DFT results

1. AgZn2I5 [P1]: DFT (PBEsol) (remark: doubtful: it relaxed to a cell whose proportions differ from the given one's by over 8%) transverse speed of sound in a polycrystal 1.081 km/s, elastic Debye temperature 107.2 K
2. Y3HfZr2P6 [C2/m]: PET-MAD-S 1.6 (machine-learned potential) transverse speed of sound in a polycrystal 3.325 km/s, elastic Debye temperature 402.3 K
3. NaLa2CsTe4 [P2/m]: DFT (PBEsol) transverse speed of sound in a polycrystal 1.626 km/s, elastic Debye temperature 159.5 K
4. ScRbTeSe [P1]: PET-MAD-S 1.6 (machine-learned potential) transverse speed of sound in a polycrystal 2.257 km/s, elastic Debye temperature 237.5 K
5. CdHg4SSeTe3 [Cm]: DFT (PBEsol) transverse speed of sound in a polycrystal 1.390 km/s, elastic Debye temperature 148.0 K
6. HfPtGe (hafnium platinum germanide) [P6$_3$mc]: DFT (PBEsol) transverse speed of sound in a polycrystal 2.129 km/s, elastic Debye temperature 274.4 K
7. Sr3CaO8 [P2]: SevenNet-0 (machine-learned potential) transverse speed of sound in a polycrystal 2.825 km/s, elastic Debye temperature 384.0 K
8. Sc$_2$S$_2$Se [Immm]: DFT (r2SCAN) transverse speed of sound in a polycrystal 3.349 km/s, elastic Debye temperature 389.5 K
9. ordered Sr$_{0.75}$Ba$_{0.25}$S [Cmmm]: DFT (PBEsol) transverse speed of sound in a polycrystal 2.849 km/s, elastic Debye temperature 310.1 K
10. BaEu$_4$Cd intermetallic [P4/mmm]: hybrid DFT (HSE06) (remark: doubtful: it relaxed to a cell whose proportions differ from the given one's by over 8%) transverse speed of sound in a polycrystal 1.281 km/s, elastic Debye temperature 116.9 K
11. Sc4Ga7Si [Cm]: PET-OMAD-S (machine-learned potential) transverse speed of sound in a polycrystal 2.186 km/s, elastic Debye temperature 281.3 K
12. K$_3$RbCu$_2$Sb$_2$ (potassium rubidium copper antimonide) [Pm]: DFT (r2SCAN) transverse speed of sound in a polycrystal 1.500 km/s, elastic Debye temperature 155.1 K
13. rhombohedral MoFeMn2O6 [R3, no. 146]: DFT (PBEsol) (remark: doubtful) transverse speed of sound in a polycrystal 2.397 km/s, elastic Debye temperature 375.1 K
14. ordered ScTe$_{0.5}$Se$_{1.5}$ [P1]: PET-OMat-S (machine-learned potential) transverse speed of sound in a polycrystal 2.109 km/s, elastic Debye temperature 233.6 K
15. Ac$_2$Cs$_2$SeS$_3$ [Pm]: DFT (PBEsol) transverse speed of sound in a polycrystal 1.883 km/s, elastic Debye temperature 191.4 K
16. Ir$_2$NiAg$_2$ intermetallic [R-3m]: DFT (PBEsol) transverse speed of sound in a polycrystal 2.466 km/s, elastic Debye temperature 338.1 K